Calculated properties

When an O monovacancy close to the am-SiO$_{2}$/beta-Ga$_{2}$O$_{3}$(-201) heterointerface (a-SiO$_{2}$ side, 1.3 Å from interface 2, site with 2 Si nearest neighbors) is calculated with HISS (remark: one site in one model; a metastable level in HSE06; the same calculation in HSE06 missed its lab check), the (+2/+1) CTL referenced to the VBM of β-Ga$_{2}$O$_{3}$ is 4.41 eV and the (+1/0) CTL referenced to the VBM of β-Ga$_{2}$O$_{3}$ is 3.74 eV.